monoclinic ordered Mg0.5Zn0.5SnO3 in No. 6, ε_[010] = +1.5%, uniaxial
functional: PET-OMAD-S (machine-learned potential)
ΔE vs. the undeformed cell: 0.637 meV per atom
uniaxial stress σ (positive in tension): 1.146 GPa

rhombohedral Ge13 Si1 in No. 160, (10-10)-plane biaxial strain: -1.5%
functional: Tersoff (force field)
ΔE vs. the undeformed cell: 5.766 meV per atom
average in-plane stress (tensile positive): -2.806 GPa

rhombohedral C1 N4 Zr5 in No. 166, (10-10)-plane biaxial strain: +1.6%, cell clamped out of plane
functional: PET-OMat-S (machine-learned potential)
ΔE vs. the undeformed cell: 10.48 meV per atom
average in-plane stress (tensile positive): 8.215 GPa

cubic ordered Ti0.5Hf0.5O2 in No. 216, (001)-plane biaxial strain: +1%
functional: PBEsol+D3(BJ)+SOC
ΔE vs. the undeformed cell: 0.928 meV per atom
average in-plane stress (tensile positive): 0.559 GPa

hexagonal In2 Pt3 in No. 194, uniaxial [0001] strain of -2.25%, laterally clamped
functional: DFT (PBEsol)
ΔE vs. the undeformed cell: 7.162 meV per atom
uniaxial stress σ (positive in tension): -5.620 GPa

SiGe in R-3m, +3% biaxial strain in the (10-10) plane, other dimensions held
functional: Tersoff (force field)
ΔE vs. the undeformed cell: 23.68 meV per atom
average in-plane stress (tensile positive): 5.571 GPa

Si4GeC3 in Cm, +0.75% uniaxial strain along [010]
functional: MACE-MPA-0 (machine-learned potential)
ΔE vs. the undeformed cell: 0.471 meV per atom
uniaxial stress σ (positive in tension): 1.571 GPa

rhombohedral Cu3 Ni1 in No. 166, (0001)-plane biaxial strain: +0.5%
functional: CHGNet 0.3.0 (machine-learned potential)
ΔE vs. the undeformed cell: 0.503 meV per atom
average in-plane stress (tensile positive): 1.407 GPa

Hf4ZrN5 in R-3m, +3% biaxial strain in the (010) plane, other dimensions held
functional: PET-OMAD-S (machine-learned potential)
ΔE vs. the undeformed cell: 36.02 meV per atom
average in-plane stress (tensile positive): 15.59 GPa

rock-salt ZrN in Fm-3m, +3% uniaxial strain along [111], other dimensions held
functional: PET-OMat-S (machine-learned potential)
ΔE vs. the undeformed cell: 12.26 meV per atom
uniaxial stress σ (positive in tension): 10.67 GPa

monoclinic Mo1 P2 in No. 12, (001)-plane biaxial strain: +1.5%
functional: PET-OMAD-S (machine-learned potential)
ΔE vs. the undeformed cell: 6.373 meV per atom
average in-plane stress (tensile positive): 4.563 GPa

rhombohedral C1 Si3 in No. 160, (0001)-plane biaxial strain: +2.4%
functional: GFN1-xTB (tight binding)
ΔE vs. the undeformed cell: 11.09 meV per atom
average in-plane stress (tensile positive): 4.600 GPa

alpha-LiBO2, (001)-plane biaxial strain: -1%
functional: DFT (PBEsol)
ΔE vs. the undeformed cell: 0.853 meV per atom
average in-plane stress (tensile positive): -1.524 GPa

rhombohedral ordered InP0.25As0.75 in No. 160, ε_[11-20] = +1.2%, uniaxial
functional: GFN1-xTB (tight binding)
ΔE vs. the undeformed cell: 0.572 meV per atom
uniaxial stress σ (positive in tension): 0.558 GPa

MgHfSi2O7 in C2, +3% uniaxial strain along [010], other dimensions held
functional: DFT (PBE)
ΔE vs. the undeformed cell: 7.136 meV per atom
uniaxial stress σ (positive in tension): 6.804 GPa

tetragonal Bi1 Li1 in No. 123, ε_[100] = +2.4%, uniaxial
functional: DFT-LDA
remark: doubtful: the k-mesh, or the interpolation on it, may be too coarse
ΔE vs. the undeformed cell: -0.228 meV per atom
uniaxial stress σ (positive in tension): 0.419 GPa

Ta3VO8 in P2/m, -1% biaxial strain in the (001) plane
functional: r2SCAN meta-GGA
remark: doubtful
ΔE vs. the undeformed cell: 1.596 meV per atom

RhCo in R-3m, +1.5% biaxial strain in the (0001) plane
functional: CHGNet 0.3.0 (machine-learned potential)
ΔE vs. the undeformed cell: 5.944 meV per atom
average in-plane stress (tensile positive): 4.556 GPa

monoclinic ordered In0.125Ga0.875P0.125As0.875 in No. 8, (001)-plane biaxial strain: +2%
functional: MACE-MPA-0+D3(BJ) (machine-learned potential)
ΔE vs. the undeformed cell: 6.900 meV per atom
average in-plane stress (tensile positive): 2.308 GPa

rhombohedral Mg2 O6 Si1 Ti1 in No. 146, ε_[0001] = +3%, uniaxial
functional: WC
remark: doubtful: it includes the strain energy of another functional's geometry
ΔE vs. the undeformed cell: 11.90 meV per atom

Mo1 S4 Ta1, two-dimensional (2D) nanosheet, in-plane strain: +1.6%, biaxial
functional: PET-OMAD-S (machine-learned potential)
ΔE vs. the undeformed cell: 6.694 meV per atom
mean in-plane stress (σxx + σyy)/2 (negative in compression): 2.176 N/m

BiSbTe3 in R3m, +1.5% shear strain between [11-20] and [1-100]
functional: PBE+D3(BJ)
ΔE vs. the undeformed cell: 0.679 meV per atom
σ_shear: 0.445 GPa

Mo1 S2, two-dimensional (2D) nanosheet, uniaxially strained by +1.5% along a shortest lattice vector
functional: HSE06 hybrid DFT
remark: doubtful: it includes the strain energy of another functional's geometry
ΔE vs. the undeformed cell: 1.504 meV per atom

monoclinic Ba2 La1 Nb1 O6 in No. 12, ε_[001] = +3%, uniaxial
functional: PET-OMAD-S (machine-learned potential)
ΔE vs. the undeformed cell: 6.318 meV per atom
uniaxial stress σ (positive in tension): 4.190 GPa